At the GGA-PBEsol level, CuGa$_{2}$AsSe$_{2}$ (I$\bar{4}$m2, #119) shows a calculated band gap of 0.00 eV.